* CoIr2Mo [Cmcm], Ni on the Co site (Ni_Co), site fraction 1/8: r²SCAN+rVV10 density of states within about 0.4 eV of the Fermi level 0.818 states/eV per atom
* RhSeI [P21/m]: HSE06+D3 calculated smallest direct gap 1.845 eV
* Ru3Rh2Co5 [P3m1], Au substituting for Co (site 3 of 5), 6.67% Au: r²SCAN density of states within about 0.4 eV of the Fermi level 1.115 states/eV per atom, spin polarisation near the Fermi level -11.31 %, net spin moment of the cell 26.72 μB, largest spin moment on one atom 2.049 μB
* HfAg2BaSe4 [I222], (001) facet, 12.7 Å thick film: PBEsol calculated band gap 1.2 eV
* PtRu5 [P-6m2], (11-20) facet, 5.4 Å thick film: LDA (remark: doubtful: it includes the strain energy of another functional's geometry) surface energy 3.8 J/m2
* Cu3NiPt2, slab model of the (001) surface, ~11 Å thick, indexed on the ordered crystal's axes, outermost Cu replaced by Co: r²SCAN (remark: doubtful) density of states within about 0.2 eV of the Fermi level 0.831 states/eV per atom, spin polarisation near the Fermi level -49.25 %
* Ni3PdSc4 [R-3m], Ag on the Pd site (Ag_Pd), site fraction 1/4: HSE06 density of states within about 0.4 eV of the Fermi level 0.523 states/eV per atom
* Al2Ga4P3Sb3 [Pm], neutral Ga-on-Sb antisite defect (Ga_Sb) (next to 1 Al and 3 Ga), 24 atoms per supercell, pure elements as reference: PBEsol+D4 (remark: doubtful) formation energy 0.7 eV
* cadmium monoxide (CdO) [P63/mmc], (0001) facet, 7.1 Å thick film: r²SCAN calculated smallest direct gap 0.848 eV [measured: bulk CdO (rocksalt, Fm-3m): smallest direct gap 2.3 eV (optical band gap)]
* Ga2Ni3Ba [P-1], (001) facet, 13.9 Å thick film: HSE06 density of states within about 0.2 eV of the Fermi level 0.453 states/eV per atom
* Pt7Ag5 [C2/m], (001) surface, 6.9 Å film: LDA work function 5.8 eV
* Be3MgTe4 [P-43m]: SevenNet-l3i5+D3(BJ) (machine-learned potential) volume 24 Å³/atom
* ZrRh2Cu [Fm-3m], neutral Zr vacancy, 32-atom cell, from the pure elements: HSE06 (remark: doubtful: it includes the strain energy of another functional's geometry) formation energy 5.4 eV
* Al2PAs [R3m], neutral As-on-P antisite (site 3 of 4), 48-atom cell, from the pure elements: HSE06 (remark: doubtful: it includes the strain energy of another functional's geometry) formation energy 0.2 eV
* Al8C3N4 [R-3m], Be on the Al site (Be_Al) (next to 3 C), site fraction 1/24: HSE06 density of states within about 0.4 eV of the Fermi level 0.082 states/eV per atom
* NaCl-type indium monophosphide, Ir on the In site (Ir_In), dopant: Ir, 12.5%: r²SCAN lattice constant a 5.448 Å, mean distance from the doped site to its 6 nearest neighbours 2.436 Å, change in volume per atom -2.553 %